First-principles data

B33 NiZr | GGA-PBEsol (remark: without LO-TO splitting) | highest zone-center phonon 223 cm-1